Simulation summary

formula; symmetry; system; method; result
Ba3CuIn; C2/m; (110) surface, 8.4 Å film; r2SCAN; "average nearest-neighbor distance ⟨dNN⟩ 3.078 Å; height difference between the highest and lowest nuclei in the film 7.633 Å; smallest interatomic separation 2.435 Å"
Ir2NiO6; P42/mnm; -; PBEsol+DMFT; "maximum PM-phase persistent d-shell moment 1.210 μ_B; instantaneous d-shell moment (maximum over sites) 1.583 μ_B; quasiparticle mass renormalization 2.267"
Pd2Cu2Sn; C2/m; (100) facet, 12.6 Å thick; PBEsol; near-Fermi-level density of states (DOS, window half-width ≈ 0.2 eV) 0.400 states/eV per atom
GaAl2N3; I-4m2; neutral vacancy on the N sublattice (next to 4 Al), 54-atom host supercell; HLE16; "total spin magnetic moment of the cell 0.997 μ_B; largest on-site spin moment 0.049 μ_B"